Computed values

DFT (r2SCAN) predicts that Cu2ZnB2O6 (space group P21/c) has an average volume per atom of 10.2 Å³ per atom.
DFT (r2SCAN) predicts that La2YMgFe intermetallic (space group No. 123) has an average volume per atom of 29.6 Å³ per atom.
r²SCAN+rVV10 gives CsRbThCl6 (cesium rubidium thorium chloride) (space group No. 163) an average volume per atom of 39.0 Å³ per atom.
DFT (r2SCAN) gives Hf6NbRh5 (space group Immm) an average volume per atom of 17.4 Å³ per atom.
DFT (r2SCAN) gives CaLa2In2 intermetallic (space group No. 127) an average volume per atom of 33.8 Å³ per atom.
r²SCAN+rVV10 gives SrUO2(TeO3)2 (space group C2/m) an average volume per atom of 16.0 Å³ per atom.
r²SCAN+U gives MgNi2O4 (magnesium nickel oxide) (space group No. 59) an average volume per atom of 10.0 Å³ per atom.
r²SCAN+rVV10 predicts that K4MnSc3Te8 (potassium manganese scandium telluride) (space group No. 166) has an average volume per atom of 31.6 Å³ per atom.
DFT (r2SCAN) predicts that Y2ScIr2 intermetallic (space group No. 12) has an average volume per atom of 21.9 Å³ per atom.
DFT (r2SCAN) predicts that Cu5Te2Se2 (space group No. 12) has an average volume per atom of 20.3 Å³ per atom.
DFT (r2SCAN) predicts that BaMg11Zn intermetallic (space group No. 12) has an average volume per atom of 24.4 Å³ per atom.
DFT (r2SCAN) predicts that CrFeSb (space group F-43m) has an average volume per atom of 18.3 Å³ per atom.
DFT (r2SCAN) predicts that YZnF6 (yttrium zinc fluoride) (space group No. 225) has an average volume per atom of 17.0 Å³ per atom.
DFT (r2SCAN) predicts that ZrTi3Ru2 (space group P4/mmm) has an average volume per atom of 16.2 Å³ per atom.
DFT (r2SCAN) gives Y3Mg3PdGa2 (space group P-62m) an average volume per atom of 22.3 Å³ per atom.
DFT (r2SCAN) predicts that RhSbTe (space group No. 14) has an average volume per atom of 23.2 Å³ per atom.
r²SCAN+U predicts that MgSnVCl6 (space group P-31c) has an average volume per atom of 24.6 Å³ per atom.
r²SCAN+U predicts that BaPu(PO4)2 (space group C2/m) has an average volume per atom of 15.4 Å³ per atom.
r²SCAN+rVV10 gives CsSm2CuS4 (cesium samarium copper sulfide) (space group No. 63) an average volume per atom of 24.9 Å³ per atom.
DFT (r2SCAN) gives FeCoPt3 (space group P21/m) an average volume per atom of 14.0 Å³ per atom.
r²SCAN+U predicts that Cs4MnF6 (cesium manganese fluoride) (space group No. 167) has an average volume per atom of 22.8 Å³ per atom.
DFT (r2SCAN) predicts that RbKGa2F8 (rubidium potassium gallium fluoride) (space group No. 82) has an average volume per atom of 16.5 Å³ per atom.
DFT (r2SCAN) predicts that FeSi4P4 (space group P1) has an average volume per atom of 15.9 Å³ per atom.
DFT (r2SCAN) gives HfCrRuAl intermetallic (space group No. 216) an average volume per atom of 15.5 Å³ per atom.